Calculated properties

r²SCAN+rVV10 run on Al adsorbed on free-standing monolayer 1T-SnS2 (remark: depends on the cell's size; the adatom has sunk in, nearly as a split interstitial; the same atoms are lower as another defect; not checked against measurements) finished: binding energy of the free neutral atom to the sheet (positive if bound) = 3.70 eV
HSE run on scandium ad-atom on a single freestanding sheet of 2H-phase MoTe2 (remark: the same atoms are lower as another defect; not checked against measurements) finished: binding energy of the free neutral atom to the sheet (positive if bound) = 1.24 eV